First-principles data

PET-OMat-S (machine-learned potential) predicts that a neutral vacant vanadium site in VCr4Al (space group F-43m, #216) (24-site supercell, all Δμ = 0 relative to the elemental phases) has a formation energy of 4.78 eV.
r2SCAN+SOC gives a neutral vacant Sb site (site 1 of 4) in InGa6As3Sb4 (space group Imm2, #44) (28-site supercell, all Δμ = 0 relative to the elemental phases) (remark: doubtful: it includes the strain energy of another functional's geometry) a formation energy of 2.24 eV.
MACE-MPA-0 (machine-learned potential) gives a neutral vacant Ga site (4-fold site) in Ba2Zn4Ga3Si (space group P-4m2, #115) (30-site supercell, all Δμ = 0 relative to the elemental phases) a formation energy of 0.57 eV.
vdW-DF-cx predicts that neutral interstitial N in Ru5CoAl6 (space group P4/mmm, #123) (24-site supercell, all Δμ = 0 relative to the elemental phases) (remark: doubtful: it includes the strain energy of another functional's geometry) has a formation energy of 0.09 eV.
r²SCAN predicts that neutral interstitial O in HfMo2N3 (space group P6322, #182) (36-site supercell, all Δμ = 0 relative to the elemental phases) has a formation energy of 2.25 eV.
HSE06 predicts that neutral interstitial H in Cu7Al (space group Fm-3m, #225) (32-atom cell, Al-rich growth conditions) (remark: doubtful: it includes the strain energy of another functional's geometry) has a formation energy of 0.44 eV.
PBEsol gives a neutral vacant O site (next to 4 Cd and 2 Zn) in ordered Cd0.75Zn0.25O (space group Cmmm, #65) (32-site supercell, all Δμ = 0 relative to the elemental phases) a formation energy of 2.71 eV.
PET-OMat-S (machine-learned potential) gives a neutral vacant Al site in Y3MnAl3Ge2 (space group P-62m, #189) (27-site supercell, all Δμ = 0 relative to the elemental phases) (remark: not the ground state) a formation energy of 2.04 eV.
r²SCAN predicts that neutral interstitial N in SrCoSi (space group P4/nmm, #129) (24-site supercell, all Δμ = 0 relative to the elemental phases) has a formation energy of -1.65 eV.
r2SCAN+D3(BJ)-ATM predicts that a neutral vacant As site (3-fold site) in Ba2MgAl2As4 (space group C2/m, #12) (36-site supercell, all Δμ = 0 relative to the elemental phases) has a formation energy of 3.56 eV.
HSE06 predicts that a neutral vacant P site (site 3 of 6) in ordered NbAs0.25P0.75 (space group Pm, #6) (32-site supercell, all Δμ = 0 relative to the elemental phases) (remark: doubtful: it includes the strain energy of another functional's geometry) has a formation energy of 4.68 eV.
r2SCAN+rVV10 gives a neutral Cu interstitial in CdTiTeO6 (space group P312) (27-atom cell, from the pure elements) a formation energy of 1.74 eV.
HSE06 predicts that neutral antisite Pb on the Se sublattice (site 1 of 7) in Pb5Sn3SSe7 (space group Pm, #6) (32-site supercell, all Δμ = 0 relative to the elemental phases) (remark: doubtful: it includes the strain energy of another functional's geometry) has a formation energy of 2.65 eV.
PET-OMat-S (machine-learned potential) predicts that neutral antisite Ag on the Pd sublattice (site 3 of 7) in RhPd14Ag (space group Amm2, #38) (48-site supercell, all Δμ = 0 relative to the elemental phases) has a formation energy of -0.04 eV.
SevenNet-0 (machine-learned potential) predicts that a neutral vacant Hf site in HfVCo4 (space group F-43m, #216) (24-site supercell, all Δμ = 0 relative to the elemental phases) has a formation energy of 3.29 eV.
PET-MAD-S 1.6 (machine-learned potential) predicts that a neutral S vacancy (next to 3 Ta) in HfTaS2Te2 (space group P3m1) (24-atom cell, from the pure elements) (remark: doubtful: it includes the strain energy of another functional's geometry) has a formation energy of 3.06 eV.
MACE-MPA-0+D3(BJ) (machine-learned potential) predicts that neutral antisite Ga on the Y sublattice in ordered YSc0.5Ga0.5N2 (space group C2/m, #12) (32-site supercell, all Δμ = 0 relative to the elemental phases) has a formation energy of 3.31 eV.
PBEsol predicts that a neutral vacant O site (site 2 of 2) in MgV2ZrO6 (space group R3, #146) (40-site supercell, all Δμ = 0 relative to the elemental phases) has a formation energy of 5.73 eV.
r²SCAN predicts that a neutral vacant In site (site 1 of 2) in AgIn (space group P6/mmm, #191) (36-atom cell, In-rich growth conditions) has a formation energy of 0.68 eV.
HSE06+D3(BJ) predicts that neutral interstitial I in VCl2I (space group Amm2, #38) (32-site supercell, all Δμ = 0 relative to the elemental phases) (remark: doubtful: it includes the strain energy of another functional's geometry) has a formation energy of 1.47 eV.
N12 predicts that a neutral vacant S site in BSF (space group Amm2, #38) (24-site supercell, all Δμ = 0 relative to the elemental phases) (remark: doubtful: it includes the strain energy of another functional's geometry) has a formation energy of 4.08 eV.
HSE06 gives a neutral vacant Ta site (next to 1 Cr, 9 Ta and 4 W) in Ta4WCr (space group P4/mmm, #123) (24-site supercell, all Δμ = 0 relative to the elemental phases) (remark: doubtful: it includes the strain energy of another functional's geometry) a formation energy of 3.91 eV.
HSE06 predicts that a neutral vacant Mg site (site 1 of 3) in Mg5Y3 (space group Cmmm, #65) (32-atom cell, Y-rich growth conditions) (remark: doubtful: it includes the strain energy of another functional's geometry) has a formation energy of 1.35 eV.
PBEsol predicts that a neutral vacant S site (6-fold site) in SrCuBiS3 (space group Cmcm, #63) (36-site supercell, all Δμ = 0 relative to the elemental phases) has a formation energy of 2.46 eV.
OFR2 predicts that neutral antisite Ta on the Pt sublattice (site 4 of 4) in Ta2Pt9In (space group P4/mmm, #123) (24-site supercell, all Δμ = 0 relative to the elemental phases) (remark: doubtful: it includes the strain energy of another functional's geometry) has a formation energy of 0.44 eV.
r2SCAN+D3(BJ) gives a neutral vacant Se site (site 7 of 7) in HfSn4S3Se7 (space group P3m1, #156) (45-site supercell, all Δμ = 0 relative to the elemental phases) a formation energy of 1.58 eV.
rev-vdW-DF2 predicts that a neutral vacant Zr site (next to 6 Se) in ZrPtSe2Te2 (space group P3m1, #156) (36-site supercell, all Δμ = 0 relative to the elemental phases) (remark: doubtful: it includes the strain energy of another functional's geometry) has a formation energy of 5.84 eV.
HSE06 gives neutral antisite Sc on the Ni sublattice (site 2 of 4) in Sc3Ni8Sn (space group Cm, #8) (36-site supercell, all Δμ = 0 relative to the elemental phases) (remark: doubtful: it includes the strain energy of another functional's geometry) a formation energy of 0.85 eV.
MACE-MPA-0 (machine-learned potential) gives neutral interstitial H in Mg3Sc4Ru (space group P4/mmm, #123) (32-site supercell, all Δμ = 0 relative to the elemental phases) a formation energy of -0.59 eV.
r2SCAN+D3(BJ) gives neutral antisite Ga on the Sb sublattice (site 3 of 5) in ordered In0.6Ga0.2Al0.2Sb (space group Imm2, #44) (30-site supercell, all Δμ = 0 relative to the elemental phases) a formation energy of 1.53 eV.
r2SCAN+SOC gives a neutral vacant As site (site 2 of 2) in TaNb5As2P4 (space group Cm, #8) (36-site supercell, all Δμ = 0 relative to the elemental phases) (remark: doubtful: it includes the strain energy of another functional's geometry) a formation energy of 4.02 eV.
PBEsol gives a neutral Zn vacancy (site 2 of 3) in Ba2Au3Zn4Ge (space group P-4m2) (30-atom cell, from the pure elements) a formation energy of 0.72 eV.